Crystal	System	Method	Remark	Diagonal component of the surface stress tensor along the 5.16 Å cell edge (tension positive) [N/m]	Tension-positive surface stress at right angles to the cell's 5.16 Å side [N/m]	Absolute off-diagonal component of the surface stress tensor, with one axis along the 5.16 Å cell edge [N/m]
a free-standing (100) film of 8 cation layers cut from tetragonal (P42/nmc) HfO2	indexed on a 3.6 × 3.6 × 5.2 Å cell, with 3 HF taken up on each face per 37 Å² cell	r2SCAN+rVV10	not checked against measurements; it may have no barrier to the lower form; only metastable	-0.60	-2.58	0.93